PBEsol predicts that Ru24W36C40 in the amorphous state (melt-quenched) (remark: some light atoms bonded to each other; not fully relaxed; a learned potential made the glass) has a density of states at the Fermi level of 0.49 states/(eV atom).
HSE06 gives the C-Si pair (CO–SiHf) in monoclinic HfO2 (charge -1, spin 1/2, on the O site with 4 Hf at a mean 2.20 Å, about C1 symmetry, nucleus: Hf with 6 O at 2.03 to 2.26 Å and 1 C at 2.38 Å, 2.38 Å from the atom with the most spin) (remark: this charge is never the stable one; the isotropic part lacks core polarization) a principal ¹⁷⁷Hf hyperfine value (smallest in size) of 75.2 MHz, a principal ¹⁷⁷Hf hyperfine value (middle in size) of 76.4 MHz and a principal ¹⁷⁷Hf hyperfine value (largest in size) of 106 MHz.
r²SCAN with half a core hole gives an O atom (neighbours Ga at 1.89 Å (which has 5 O), In at 2.16 Å (5 O), In at 2.26 Å (5 O), In at 2.26 Å (6 O)) in low-density non-crystalline InGaZnO4 (mass density 5.24 g/cm³) (defect-free, quenched sample 6, 1 eV broadening, energy scale calibrated to ZnO's measured peak) (remark: such values missed their lab check; a learned potential made the glass) an onset of the O K-edge absorption (where the cross-section reaches 0.25 Mb) of 531.91 eV, a centroid of the O K-edge absorption (over 528 to 548 eV) of 538.62 eV, a peak energy of the O K-edge absorption (1st of 2 peaks) of 534.7 eV and a peak energy of the O K-edge absorption (2nd of 2 peaks) of 537.3 eV.
PBEsol predicts that an ordered substitutional alloy with Se occupying 1/16 of the Ge sites in Ge (Fd-3m, cubic) (neutral Ge15Se cell of symmetry F-43m, in tension along [111], other stresses relaxed) has a true tensile stress (at 1% tensile strain) of 0.72 GPa, a true tensile stress (at 2.5% tensile strain) of 1.96 GPa, a true tensile stress (at 5% tensile strain) of 4.06 GPa, a true tensile stress (at 7.5% tensile strain) of 6.01 GPa, a true tensile stress (at 10% tensile strain) of 7.52 GPa and a true tensile stress (at 12.5% tensile strain) of 8.85 GPa.
r²SCAN-D4/SMD//B3LYP-D4 predicts that the aqueous hydrolysis by water of the Sc-O bond in the scandium silicate cluster model Sc(OH)2(H2O)-OSi(OH)3 (3 further explicit waters, in pure water, hydrolysis) (remark: this method missed its lab check; the change with temperature is unreliable; the metal has fewer neighbors than in many solids, so may react far more easily than its film; the metal may hold too few waters; ωB97M-V's barriers on metals are below measured ones; forms with a further bridge, which can be much lower, were left out) has a log10 of the Eyring rate per bond in s⁻¹ (80 °C, in pure water) of 5.5 and a log10 of the Eyring rate per bond in s⁻¹ (160 °C, in pure water) of 6.6.
r2SCAN predicts that an ordered alloy with Bi on 1 of 16 Mo sites in Mo (Im-3m) (neutral Mo15Bi cell of symmetry Pm-3m, in tension along [100], other stresses relaxed) has a strain energy (at 1% tensile strain) of 1.5 meV/atom, a strain energy (at 2.5% tensile strain) of 9.0 meV/atom, a strain energy (at 5% tensile strain) of 34.1 meV/atom, a strain energy (at 7.5% tensile strain) of 71.5 meV/atom, a strain energy (at 10% tensile strain) of 117.7 meV/atom and a strain energy (at 12.5% tensile strain) of 168.3 meV/atom.
PBEsol predicts that the band of the Si-H stretch of SiH bonded to three Si (one mode per cell) at the reacting site before the step Br* + H* → HBr(g) (at the two atoms of one dimer (Si-Br and Si-H)) on 2×1 Si(001) surface (clean except at the reaction site) (2.4 nm² cell) (remark: not checked against measurements; rough, from few k-points) has an infrared intensity (per cell, summed over both in-plane directions) of 16 km/mol.
HSE06 on r²SCAN geometries gives an O atom (bonded to 2 In, 1 Ga and 1 Zn; 3.73 Å from the defect) at an O vacancy (charge +2; the missing O was bonded to 1 In, 2 Ga and 1 Zn; nearest metals In at 1.9 Å, Ga at 2.2 Å, Zn at 2.2 Å, Ga at 2.3 Å and Zn at 2.9 Å) in amorphous indium gallium zinc oxide with an atomic ratio of In:Ga:Zn = 2:1:1 (remark: such values missed their lab check; a learned potential made the glass) a quadrupole coupling C_Q of ¹⁷O of 2.07 MHz.
LAK on r²SCAN geometries predicts that an O atom (bonded to 2 In and 1 Ga; 3.23 Å from the defect) at an O vacancy (charge +2; the missing O was bonded to 3 Ga; nearest metals Ga at 2.2 Å, Ga at 2.2 Å, Ga at 2.8 Å, Ga at 2.9 Å and Ga at 3.5 Å) in a-InGaO (In:Ga = 1:1) (remark: such values missed their lab check; a learned potential made the glass) has a quadrupole coupling C_Q of ¹⁷O of 5.69 MHz.
PBEsol ΔSCF on r²SCAN+rVV10 geometries predicts that an N atom (in a molecule with no bond to the surface; bonded to 3 Si) of intact adsorbed trisilylamine on amorphous Al2O3 surface with OH at an areal density of 7.2 nm⁻² (coverage 0.90 per nm²) (remark: its lab check passed, but had no case like this; one small patch, and a learned potential made the glass; the surface is metastable, as it has a lower form) has a core-level N 1s binding energy (from the vacuum level of the adsorbate-free surface, calibrated to one measured line) of 402.68 eV.
RPBE at r²SCAN's lattice gives C on Si's site next to a vacancy of Si in zinc-blende SiGe (F-43m) (an ordered alloy, charge -1, Cs symmetry, local vibrational mode: the 3rd highest of 3) (remark: the ground state's spin is unsure; the cell may be too small) a harmonic wavenumber (64-site cell, one k-point) of 498 cm-1.
PBEsol on HSE06 geometries predicts that Cl on the C site next to vanadium on the Si site in 4H-SiC (4H polytype, charge +3, spin 1/2, on the quasi-cubic site of C and the quasi-cubic site of Si, about Cs symmetry, nucleus: V with 4 C at 1.88 to 2.22 Å, 1 Cl at 2.47 Å and 3 Si at 2.57 to 2.62 Å, part of the defect and with the most spin) (remark: not checked against measurements) has a quadrupole coupling eQVzz/h of ⁵¹V of -8.93 MHz.